Crystal	Space group	Method	Result	experiment
rhombohedral OsN2	R-3, rhombohedral	r2SCAN meta-GGA	mass density 12.86 g/cm3; decomposition energy ΔEd (compound minus competing phases) 778 meV/atom; E_coh 5.13 eV per atom; DOS at EF 0.39 per eV per atom	-
rhombohedral VBeCsS3	R3m, rhombohedral	r2SCAN meta-GGA	mass density 3.95 g/cm3; decomposition energy ΔEd (compound minus competing phases) 157 meV/atom; E_coh 4.19 eV per atom; DOS at EF 0.11 per eV per atom	-
orthorhombic Sn2Mg3Ba2	Cmcm, orthorhombic	r2SCAN meta-GGA	mass density 4.23 g/cm3; E_coh 2.80 eV per atom; DOS at EF 0.207 per eV per atom	-
monoclinic Tc2MoMn2F15	Cc, monoclinic	r2SCAN+U	mass density 4.11 g/cm3; decomposition energy ΔEd (compound minus competing phases) 37 meV/atom	-
triclinic CrMnZnTe3	P1, triclinic	r2SCAN+rVV10	mass density 6.17 g/cm3; decomposition energy ΔEd (compound minus competing phases) 124 meV/atom; E_coh 3.11 eV per atom	-
rhombohedral Ti2PtTe4	R-3m, rhombohedral	r2SCAN+rVV10	mass density 7.40 g/cm3; decomposition energy ΔEd (compound minus competing phases) 208 meV/atom; E_coh 4.30 eV per atom; DOS at EF 0.44 per eV per atom	-
cubic PbGa6ZnAs8	F-43m, cubic	r2SCAN meta-GGA	mass density 5.65 g/cm3; decomposition energy ΔEd (compound minus competing phases) 35 meV/atom; E_coh 3.12 eV per atom; DOS at EF 0.02 per eV per atom	-
CsCl-type AuCs	-	r2SCAN meta-GGA	mass density 7.02 g/cm3; decomposition energy ΔEd (compound minus competing phases) 6 meV/atom; E_coh 2.41 eV per atom	density = 7.065 g/cm³ (CsCl type)
orthorhombic SnLa2BaTe2	Cmcm, orthorhombic	r2SCAN meta-GGA	mass density 5.98 g/cm3; decomposition energy ΔEd (compound minus competing phases) 70 meV/atom; E_coh 4.54 eV per atom; DOS at EF 0.34 per eV per atom	-
rhombohedral Ti4C	R3m, rhombohedral	r2SCAN meta-GGA	mass density 4.52 g/cm3; decomposition energy ΔEd (compound minus competing phases) 28 meV/atom; E_coh 5.69 eV per atom; DOS at EF 0.63 per eV per atom	-
orthorhombic CdHg2SeS2	Cmc21, orthorhombic	r2SCAN+rVV10	mass density 6.86 g/cm3; decomposition energy ΔEd (compound minus competing phases) 43 meV/atom; E_coh 2.33 eV per atom	-
orthorhombic Ti7Si3	Fmmm, orthorhombic	r2SCAN meta-GGA	mass density 4.43 g/cm3; decomposition energy ΔEd (compound minus competing phases) 14 meV/atom; E_coh 5.31 eV per atom; DOS at EF 0.47 per eV per atom	-